## CH3CCH/Mo(111)
rev-vdW-DF2 results
closest C(ads)–Mo(surf) contact: 2.23 Å
longest intra-adsorbate C-H bond length: 1.13 Å
maximum C–C bond distance in the adsorbate: 1.54 Å